DFT results

We ran r2SCAN on Nb2Co2Ir (P4/mbm) and found that its volume per atom is 14.1 Å³/atom.

We ran r2SCAN on Ti4CrRh3 (P4/mmm) and found that its volume per atom is 14.5 Å³/atom.